a mean-field microkinetic model on optB88-vdW//rev-vdW-DF2 (worse than guessing on published processes) run on thermal ALD of RuAl on Al-terminated RuAl(100) from Ru(dmbd)(CO)3, then Al(C2H5)3, doses: 10 Pa for 2 s then 100 Pa for 10 s, with 5 s purges, dmbd: 2,3-dimethylbutadiene (remark: this model missed its lab check; growth from the precursor alone may be false; the model has no sink for the precursor's carbon, so any that stays limits growth; no growth of RuAl, with solid Al2O3 favoured; that may be false, as this functional puts deposition too far uphill; the co-reactant alone keeps depositing its own metal; not yet steady) finished: net per-cycle Al growth at 200 °C = 0.34 atoms/nm², net per-cycle Ru growth at 200 °C = 0.00 atoms/nm²
harmonic transition-state theory on rev-vdW-DF2 run on SiHCl* → SiCl* + H* on the Si-terminated (101̄1) surface of hexagonal MoSi₂ (remark: this method missed its lab check on barriers; an earlier saddle may be higher; no saddle was found on the path) finished: log₁₀ of the forward rate constant kf (s⁻¹) at 200 °C = 13.0, log₁₀ of the forward rate constant kf (s⁻¹) at 300 °C = 13.1, log₁₀ of the forward rate constant kf (s⁻¹) at 400 °C = 13.1, log10 of the backward rate constant in site⁻¹ s⁻¹ at 300 °C and unit coverages = 8.7
transition-state theory on HSE06-D3(BJ)//r²SCAN+rVV10 run on β-Si3N4(0001) with 6.0 OH and 6.0 NH per nm², (cyclopentadienyl)tris(dimethylamido)hafnium adsorbed, 1.50 nm² cell, gas at 10 Pa (remark: not checked against measurements; the slab has a lower form) finished: base-10 logarithm of the equilibrium fractional coverage of the intact adsorbate at 250 °C, without reactions = -8.4
PBEsol ΔSCF on HSE06 geometries run on SiO2 on Si(110), Si atom (bonded to 4 O at 1.61 to 1.63 Å; 4.9 Å from the defect's centre; 5.0 Å into the amorphous SiO2 from the interface) at a Si dangling bond (backed by three O) (charge 0; spin moment 1 μB; 4.3 Å into the amorphous SiO2 from the interface) in a stack (remark: atoms' shifts narrowly missed their lab check; one small model of the interface; the frozen core made Si's shifts 12% too large in test molecules; includes this model's interface dipole) finished: Si 2p initial-state shift with respect to the average binding energy in the interior of the silicon without the defect = 1.44 eV, Si 2p XPS shift, screening part (ref. average peak position inside defect-free silicon) = 2.25 eV
r²SCAN+rVV10 run on Ta(NtBu)(NMe2)3 adsorbed on α-cristobalite SiO2(101) with 4.9 single silanols per nm², undissociated, 0.61 molecules/nm² (remark: at best metastable, as a reacted form is lower in r2SCAN+rVV10) finished: adsorption-induced deformation energy of the surface = 0.27 eV, molecular deformation energy on adsorption = 0.10 eV, interaction energy of the strained adsorbate and surface in the distortion/interaction analysis = -1.54 eV, nonlocal dispersion contribution to the adsorption energy = -0.58 eV
RPBE on rescaled r²SCAN geometries run on CuAl2 (I4/mcm), free-standing 3.96 nm thick (110) film, 37 atomic layers, both faces Al-terminated and cut 1.35 Å above the next Al layer (remark: this method missed its lab check on elements' work functions) finished: electron work function = 4.33 eV
scalar-relativistic PBE0 run on F–Mg pair (neutral atoms, isolated), most stable electronic state found, E = 0 for the dissociated atoms (remark: not checked against measurements) finished: E_int at R = 0.4 Å = 539.8 eV, E_int at R = 0.45 Å = 387.6 eV, E_int at R = 0.5 Å = 285.0 eV, E_int at R = 0.6 Å = 165.6 eV, E_int at R = 0.7 Å = 106.1 eV, E_int at R = 0.8 Å = 72.77 eV
optB88-vdW//r²SCAN+rVV10 run on clean Mo(110) surface, reaction pyrrole → NC4H4* + H* (by N-H scission), supercell area of 1.12 nm² (remark: r2SCAN+rVV10 missed its lab check on barriers) finished: activation energy Ea referenced to the adsorbed state = 0.97 eV, ETS − E(separated reactants) = -1.15 eV